Calculated properties

* Ti₈C₅ [R3̄m], neutral Ti vacancy (VTi) (4-fold site), 26-atom cell: GGA-PBE D(E) averaged from about 0.4 eV below to about 0.4 eV above EF 0.609 states/eV per atom
* Al₃TaTi₂(110) [Pmmm], 9.2 Å film: GGA-PBEsol E_surf 1.97 J/m²
* monoclinic As₂Se₃, 2D form, 2 layers: r²SCAN+D3(BJ) electron affinity 3.77 eV
* ZnCd₃Mg₂O₆ [C2/m]: revPBE alloy formation enthalpy from the C2/m parent compounds Mg₅ZnO₆ and Cd₅ZnO₆ 27.38 meV/atom
* ordered In₀.₅Ga₁.₅O₃ [R3]: MACE-MPA-0 (machine-learned potential) largest normal-mode wavenumber at the simulation cell's Brillouin-zone center 624.9 cm^-1
* NbHfC₂ [Pmmm], Y dopant on a Hf site (YHf), under +0.8% of biaxial strain in the (100) plane ({110} on the underlying cubic axes), 1 in 8: LDA D(E) averaged from about 0.4 eV below to about 0.4 eV above EF 0.289 states/eV per atom
* CaGe(001) [Cmcm], 3.9 Å film: r²SCAN E_surf 0.83 J/m²
* Sb₂Te₃ [R3̄m], 2D form, 1 layer: LDA ionisation energy 5.17 eV
* ordered Hf₀.₂₅Zr₀.₇₅N [P6̄m2], O dopant on a N site (ON) (next to 3 Hf and 3 Zr), 1 in 16: r²SCAN unit cell dimension a 3.171 Å, lattice constant c 10.96 Å, average nearest-neighbor distance at the 6-coordinate dopant site 2.322 Å, volume change per atom 0.008 %
* AlScInN₃ [Cm]: LAK hole effective mass (harmonic mean over directions) 0.769 mₑ
* PtMn₃(0001) [P6₃/mmc], 4.0 Å film: revPBE (remark: doubtful) D(E) averaged from about 0.2 eV below to about 0.2 eV above EF 1.309 states/eV per atom
* Cu3Au-type Zn₃Ti: GGA-PBEsol D(E) averaged from about 0.4 eV below to about 0.4 eV above EF 0.705 states/eV per atom
* AgCu2Sn [Pmn21]: PET-OMAD-S (machine-learned potential) cell volume per atom 15.3 Å³/atom
* ordered Hf₁.₅Zr₀.₅MoN₃ [R3], Na dopant on a Zr site (NaZr), 1 in 4: r²SCAN unit cell dimension a 5.312 Å, lattice constant c 16.89 Å, average nearest-neighbor distance at the 6-coordinate dopant site 2.368 Å, volume change per atom 0.638 %
* TiMo3S4Se4 [Pmm2]: rev-vdW-DF2 D(E) averaged from about 0.4 eV below to about 0.4 eV above EF 0.359 states/eV per atom
* Ti2CO2 [I-4m2], As substituting for C, 1 in 5: LDA (remark: doubtful: it includes the strain energy of another functional's geometry) energy of substitution -1.69 eV